Compound; Space group; Case; Functional; Remark; Result
ordered Ta0.5Nb0.5P; Imm2; under uniaxial strain of +0.5% in the [100] direction; r²SCAN; -; "E(ε) − E(0) 0.272 meV atom⁻¹; longitudinal stress in uniaxial tension (+) or compression (−) 1.099 GPa"
hexagonal La2O3; P-3m1; +1.5% biaxial strain in the (10-10) plane, other dimensions held; GGA-PBEsol; -; "E(ε) − E(0) 5.189 meV atom⁻¹; avg. in-plane stress (+ = tension) 3.660 GPa"
Hf2ZrNbO8; Pmm2; -2% biaxial strain in the (001) plane; PET-OMat-S (machine-learned potential); -; "E(ε) − E(0) 15.53 meV atom⁻¹; avg. in-plane stress (+ = tension) -11.34 GPa"
PtSnS4; P2/m; -1% biaxial strain parallel to (100); PET-OMat-S+D3(BJ) (machine-learned potential); -; "E(ε) − E(0) 2.185 meV atom⁻¹; avg. in-plane stress (+ = tension) -1.788 GPa"
FeI3O9; P63; under uniaxial strain of +2.4% in the [0001] direction, other dimensions fixed; SevenNet-0 (machine-learned potential); not the ground state; "E(ε) − E(0) 0.815 meV atom⁻¹; longitudinal stress in uniaxial tension (+) or compression (−) 0.626 GPa"
Zr2SrBaO6; P4/mmm; -1.6% biaxial strain parallel to (110); MACE-MPA-0+D3(BJ) (machine-learned potential); -; "E(ε) − E(0) 7.352 meV atom⁻¹; avg. in-plane stress (+ = tension) -5.083 GPa"
ordered AlP0.8As0.2; Imm2; under uniaxial strain of -3% in the [100] direction, other dimensions fixed; PET-MAD-S 1.6 (machine-learned potential); -; "E(ε) − E(0) 9.178 meV atom⁻¹; longitudinal stress in uniaxial tension (+) or compression (−) -4.798 GPa"
Hf2SSe2Te; -; 2D form, both in-plane lattice constants changed by +0.8%; GGA-PBEsol; -; "E(ε) − E(0) 1.018 meV atom⁻¹; mean in-plane 2D stress (positive = tensile) 0.592 N/m"
MoTiSeS; P3m1; under uniaxial strain of -1.5% in the [11-20] direction; PET-OMAD-S (machine-learned potential); -; "E(ε) − E(0) 1.995 meV atom⁻¹; longitudinal stress in uniaxial tension (+) or compression (−) -2.877 GPa"
V3BiSb; R-3m; +0.5% biaxial strain in the (0001) plane; PET-OMat-S (machine-learned potential); -; "E(ε) − E(0) 0.303 meV atom⁻¹; avg. in-plane stress (+ = tension) 0.508 GPa"
SnGe5N8; R-3m; +2% uniaxial strain along [1-100], other dimensions held; GGA-PBE; -; "E(ε) − E(0) 5.178 meV atom⁻¹; longitudinal stress in uniaxial tension (+) or compression (−) 7.800 GPa"
ordered InAs0.75P0.25; P-43m; under uniaxial strain of +0.75% in the [001] direction; CHGNet 0.3.0 (machine-learned potential); -; "E(ε) − E(0) -0.025 meV atom⁻¹; longitudinal stress in uniaxial tension (+) or compression (−) -0.017 GPa"
Al2In3ScN6; Cm; under +3.6% shear between [100] and [010]; PET-OMAD-S (machine-learned potential); -; "E(ε) − E(0) 3.082 meV atom⁻¹; shear stress component 2.041 GPa"
Ti2N2ClBr; Pmm2; -0.75% biaxial strain in the (001) plane; PBE+D3(BJ); -; "E(ε) − E(0) 1.562 meV atom⁻¹; avg. in-plane stress (+ = tension) -1.843 GPa"
SiGe; Pmma; +3.6% shear strain between [010] and [100]; GFN1-xTB (tight binding); -; "E(ε) − E(0) 2.895 meV atom⁻¹; shear stress component 1.113 GPa"
NiCo3Si4; R3; under biaxial strain of +2% in the (11-20) plane, other dimensions fixed; GFN1-xTB (tight binding); -; "E(ε) − E(0) 9.379 meV atom⁻¹; avg. in-plane stress (+ = tension) 5.871 GPa"